Calculated properties

Formula  Space group  Case  Theory  Remark  Result
rhombohedral AlGaIn3N5  R3m, rhombohedral  -  PET-OMAD-S (machine-learned potential)  without LO-TO splitting  highest phonon wavenumber at q = 0 (without LO–TO splitting) 750 cm-1
trigonal K2Sb2Th  P-3m1, trigonal  -  MS1  -  conduction-band effective mass 0.59 m_0
rhombohedral V2W3  R-3m, rhombohedral  -  MACE-MPA-0 (machine-learned potential)  without LO-TO splitting  highest phonon wavenumber at q = 0 (without LO–TO splitting) 268 cm-1
trigonal AsIn3P2  P-3m1, trigonal  uniaxial strain ∥ [0001]: -0.5%  DFT-LDA  -  DOS within ~0.2 eV of EF 0.492 states/eV per atom
Zr2MoAu  Fm-3m  -  r2SCAN meta-GGA  -  cell length a 6.731 Å; density 10.35 g/cm^3; average distance from each atom to its closest neighbor 2.915 Å; smallest first-neighbour distance of gold 2.915 Å; largest Au–ligand distance in the first coordination shell 2.915 Å
trigonal S2Se4Sn2Zr  P3m1, trigonal  uniaxial strain ∥ [0001]: -2.4%  HSEsol  -  calculated bandgap 1.17 eV
LuFCl2  C2/c  at 12 GPa  MS0  -  volume per atom 17.0 A^3/atom
rhombohedral BaIn4O9Sr2  R32, rhombohedral  -  SevenNet-l3i5 (machine-learned potential)  -  single-crystal elastic constant C44 20.01 GPa; maximum zone-centre phonon frequency ω_max of the modelled cell 628.1 cm-1; ν_VRH 0.344; vL (polycrystal) 5.130 km s⁻¹; polycrystalline transverse sound velocity 2.502 km s⁻¹; elastic Debye temperature θD 335.5 K
tetragonal ordered CdS0.75Se0.25  I4/mmm, tetragonal  -  HSE06 hybrid DFT  -  calculated min. direct gap 1.754 eV
Sc4In2O  I4/mmm  -  DFT (PBEsol)  -  DOS within ~0.2 eV of EF 0.542 states/eV per atom; G_VRH 34.64 GPa; E_VRH 91.36 GPa; single-crystal elastic constant C11 163.8 GPa; single-crystal elastic constant C12 57.20 GPa; single-crystal elastic constant C13 42.21 GPa
monoclinic AsBiMg2Sb2Sr4  Pm, monoclinic  -  DFT (PBEsol)  doubtful  εs 19.5
tetragonal Ca3Hf2O7  I4/mmm, tetragonal  -  DFT (PBEsol)  without LO-TO splitting  highest phonon wavenumber at q = 0 (without LO–TO splitting) 782 cm-1
rhombohedral Ge2Pb2S3Se  R-3m, rhombohedral  -  r2SCAN meta-GGA  -  density 6.429 g/cm^3; average distance from each atom to its closest neighbor 2.842 Å; cell length a 4.050 Å; unit-cell edge length c 40.09 Å; mean distance d_avg of the 6 nearest atoms from the Ge site 2.796 Å
orthorhombic AlMgZr2  Cmmm, orthorhombic  keeping the Zr2ZnAl lattice  WC  doubtful  average Fermi velocity 3.236 10⁵ m/s
BaCuSnGe2  I4mm  -  BEEF-vdW  -  volume per atom 24.3 A^3/atom
orthorhombic B2Mn2Pt  Cmmm, orthorhombic  -  HSE06 hybrid DFT  -  ΔEf -0.38 eV per atom